[DFT-r2SCAN] Ba3UO6 in R-3: net magnetic moment μ = 0.00 Bohr magnetons per atom
[DFT-r2SCAN] Ac2Ge3O9 in I23: computed E_g (direct) = 2.39 eV